We ran AM05 on gold nickel oxide (AuNiO2) (C2/c) and found that its magnetic moment is 0.18 μB per atom.
When NpAsS (P4/nmm) (ε_biax = +1% in the (001) plane) is calculated with DFT (LDA), the magnetic moment is 1.20 μB per atom.